Calculated properties

initially bare GaN(10-10), after adsorbing 18.3 H per nm², 0.99 nm² cell by RPBE//r2SCAN+rVV10 (remark: a rebuilt layer, which a real surface needn't reach) -> surface-modification-induced change in vacuum level relative to the electrostatic potential at the slab center 0.69 eV
Cl-for-H exchanged 4H-SiC(000-1) (6.1 per nm²) starting from one H on every top C, 0.98 nm² supercell by r2SCAN+rVV10 (remark: on the hexagonally stacked one of this polytype's two terraces; this method missed its lab check on level shifts) -> surface-modification-induced change in vacuum level relative to the electrostatic potential at the slab center 1.98 eV
HF-adsorbed anatase TiO₂(001) (0.8 HF/nm², initially bare), 1.28 nm² supercell by r2SCAN+rVV10 (remark: a rebuilt layer, which a real surface needn't reach; the starting surface has a lower form) -> surface-modification-induced change in vacuum level relative to the electrostatic potential at the slab center 0.49 eV
rearranged variant of OH/a-Al₂O₃ after 3.6 Cl-for-OH substitutions per nm², 1.11 nm² supercell by HSE06//r2SCAN+rVV10 (remark: a rebuilt layer, which a real surface needn't reach; one patch of a glass that a learned potential made) -> surface-modification-induced change in vacuum level relative to the electrostatic potential at the slab center 2.57 eV
initially bare rutile SnO2(110), after replacing 7.0 O per nm² by 2 F each, 1.29 nm² cell by r2SCAN+rVV10 (remark: a rebuilt layer, which a real surface needn't reach; sensitive to the slab's thickness) -> surface-modification-induced change in vacuum level relative to the electrostatic potential at the slab center 2.05 eV
rearranged fluorinated wurtzite ZnO(10-10) with surface F, after 3.0 O/nm² are each replaced by 2 F, 1.34 nm² supercell by RPBE//r2SCAN+rVV10 (remark: a rebuilt layer, which a real surface needn't reach) -> surface-modification-induced change in vacuum level relative to the electrostatic potential at the slab center 0.38 eV
initially bare monoclinic WO₃ (001) surface after exchanging 5.5 O nm⁻² for 2 Cl apiece, 1.08 nm² supercell by HSE06//r2SCAN+rVV10 (remark: a rebuilt layer, which a real surface needn't reach) -> surface-modification-induced change in vacuum level relative to the electrostatic potential at the slab center 0.17 eV
diamond(100)-(2×1), with one H on each dimer atom, after adsorbing 7.9 O per nm², 1.01 nm² supercell by r2SCAN+rVV10 (remark: this method missed its lab check on level shifts) -> surface-modification-induced change in vacuum level relative to the electrostatic potential at the slab center 0.97 eV